Calculated properties

the reaction Ru(C2H5)Cp(CO)2* → Ru(C2H5)Cp(CO)* + CO* on Ru(0001) precovered with 3.1 C2H5 per nm² (1.59 nm² cell) was studied in rev-vdW-DF2 (remark: the barrier may be too high, as the path starts above the reactants' lowest state), where its breaking Ru-C bond distance at the TS equals 2.49 angstrom, its imaginary frequency of the transition state (magnitude, rigid slab) equals 136 cm⁻¹, its q_Bader(ads) at the TS equals -0.88 e and its ZPE correction to Ea,fwd equals -0.05 eV. *Ru(CO)₂ → *Ru(CO) + *CO on the Al-terminated (100) facet of RuAl was studied in rev-vdW-DF2, where its breaking Ru-C bond distance at the TS equals 3.40 angstrom, its imaginary frequency of the transition state (magnitude, rigid slab) equals 75 cm⁻¹, its q_Bader(ads) at the TS equals -3.46 e and its ZPE correction to Ea,fwd equals -0.06 eV. Within rev-vdW-DF2, the reaction Ru(tmm)(CO)* → Ru(tmm)* + CO* on Ru/Si-terminated CsCl-type RuSi(110) (tmm: trimethylenemethane) is found to have a breaking Ru-C bond distance at the TS of 2.53 angstrom, an imaginary frequency of the transition state (magnitude, rigid slab) of 82 cm⁻¹, a q_Bader(ads) at the TS of -0.37 e and a ZPE correction to Ea,fwd of 0.04 eV.